First-principles data

Sc3AlO in Cmmm / r²SCAN / EFG tensor eigenvalue Vzz for Al: 1.37 ×10²¹ V/m² / asymmetry parameter η of the Al EFG tensor: 0.10 / unsigned quadrupole coupling constant (QCC) of Al: 4.86 MHz / Al NQR frequency ν_NQR (highest line): 1.46 MHz / EFG tensor eigenvalue Vzz for O: -2.04 ×10²¹ V/m² / asymmetry parameter η of the O EFG tensor: 0.18
Ba-Ru-Cu-Ga compound Ba2RuCuGa6 in #166 / r²SCAN / barium 5p occupation number per atom: 5.9 / EF-referenced center of mass of the occupied Ba 5p partial DOS: -13.96 eV / ruthenium 4d occupation number per atom: 7.6 / EF-referenced center of mass of the occupied Ru 4d partial DOS: -2.47 eV / copper 3d occupation number per atom: 9.7 / EF-referenced center of mass of the occupied Cu 3d partial DOS: -3.68 eV
ScZrGa4 in Immm / r²SCAN / unsigned quadrupole coupling constant (QCC) of Zr: 17.9 MHz / Zr NQR frequency ν_NQR (highest line): 5.08 MHz / EFG tensor eigenvalue Vzz for Ga: 3.46 ×10²¹ V/m² / asymmetry parameter η of the Ga EFG tensor: 0.06 / unsigned quadrupole coupling constant (QCC) of Ga: 14.3 MHz / Ga NQR frequency ν_NQR (highest line): 7.17 MHz
Rb4At3Br in #65 / r²SCAN+rVV10 shifted to the HSE06 gap / optical absorption edge at 1 μm⁻¹ (direct transitions only): 4.05 eV / calculated absorption onset energy minus bandgap: 0.08 eV / optical absorption edge at 10 μm⁻¹ (direct transitions only): 5.08 eV / direct optical absorption coefficient α at λ = 589 nm: 0.00 per μm / η_max of an ideal 0.5 μm thick solar cell (direct transitions only): 0.0 %
C14H12INTe in #2 / r²SCAN+rVV10 / E_form: 0.0 eV atom⁻¹
zirconium osmium silicide (Zr2OsSi2) in #127 / r²SCAN / E_form: -0.9 eV atom⁻¹
Sr-Pd-Au compound Sr4Pd3Au in #25 / r²SCAN / bulk modulus: 43 GPa
NdPaO4 in R-3m / r²SCAN / volume per atom: 14 Å^3/atom